Calculated properties

| Formula | Symmetry | Case | Theory | Remark | Conduction-band effective mass [mₑ] |
|---|---|---|---|---|---|
| C4H12F4O2Se2Pb2 | P-1, No. 2 | under 4.5 GPa pressure | r²SCAN+rVV10 | doubtful | 0.98 |